First-principles data

At the r2SCAN level, Cu3NiS4 (space group I-42m) shows a net magnetization of 0.13 T and a spin polarisation P(EF) of 7 %.
At the r2SCAN level, La12Ga5Al (space group Immm) shows a Drude plasma energy ħΩ_p of 1.40 eV, a √⟨v_F²⟩ of 1.68 ×10⁵ m/s, a ρλ of 46.9 ×10⁻¹⁶ Ω m², a minimum unscreened plasma frequency of 1.31 eV, an ωp,max of 1.51 eV and a ρλ along the most favorable axis of 41.3 ×10⁻¹⁶ Ω m².
According to r2SCAN, CaHfO3 (calcium hafnium oxide) (space group Imma) has a linear pressure coefficient of Eg of 7.9 meV/GPa, a computed slope of Eg versus the natural logarithm of volume of -1.36 eV, a computed derivative of the smallest direct gap with respect to ln V of -1.36 eV and a K of 174 GPa.
At the r2SCAN level, La3Zn2Ga (space group P4/mmm) shows a logarithmic volume derivative of the magnetic moment of 3.88 and a K of 49.8 GPa.
At the r2SCAN level, Sc2MgGa2 (space group P4/mbm) shows a zz component of the Sc electric-field-gradient tensor in its principal axis system of 2.57 ×10²¹ V/m², a scandium electric field gradient (EFG) asymmetry parameter of 0.76, a Sc quadrupolar coupling constant CQ (absolute value) of 13.7 MHz, a highest-frequency Sc NQR line of 2.75 MHz, a zz component of the Mg electric-field-gradient tensor in its principal axis system of 0.58 ×10²¹ V/m² and a magnesium electric field gradient (EFG) asymmetry parameter of 0.00.
According to r2SCAN, Ba2Pt6SiAs (space group R-3m) has a Fermi-level density of states of 0.38 per eV per atom.
According to r2SCAN, Ca3Pd2Ag (space group Cmmm) has a heat of formation of -0.54 eV atom⁻¹.
At the r2SCAN level, RbTlAs2O6 (space group C2/c) shows a Rb 4p orbital occupancy per atom of 6.0, a rubidium 4p band centre (filled states only, valence band top at zero) of -8.67 eV, a Tl 6s orbital occupancy per atom of 1.8, a thallium 6s band centre (filled states only, valence band top at zero) of -2.38 eV, a Tl 6p orbital occupancy per atom of 0.5 and a thallium 6p band centre (filled states only, valence band top at zero) of -3.27 eV.
According to r2SCAN, Hf2ZrPd2Cu2As4 (space group Pm) has a Cu 3d orbital occupancy per atom of 9.7, a centroid of the occupied Cu 3d PDOS (EF = 0) of -3.87 eV, an As 4s orbital occupancy per atom of 1.5, a centroid of the occupied As 4s PDOS (EF = 0) of -12.24 eV, an As 4p orbital occupancy per atom of 3.8 and a centroid of the occupied As 4p PDOS (EF = 0) of -4.33 eV.
At the r2SCAN+rVV10 level, CsRbSiSeS2 (space group C2/m) shows an average atomic basin volume of cesium from Bader analysis of 38.8 Å^3, an average atomic basin volume of rubidium from Bader analysis of 28.9 Å^3, an average atomic basin volume of silicon from Bader analysis of 6.7 Å^3, an average atomic basin volume of selenium from Bader analysis of 43.8 Å^3 and an average atomic basin volume of sulfur from Bader analysis of 36.1 Å^3.
At the r2SCAN level, Pd5Pt4Al4 (space group I4/m) shows a Re(ε) at 633 nm of -7.3 and an imaginary permittivity ε″ at 633 nm of 19.
At the r2SCAN level, Hf3Ru2Cu (space group P4/mmm) shows a shear modulus μ of 84.7 GPa, an E of 220 GPa, a Poisson's ratio of 0.30, a ρ of 13.2 g/cm^3, a K of 179 GPa and a Ranganathan–Ostoja-Starzewski anisotropy index of 0.10.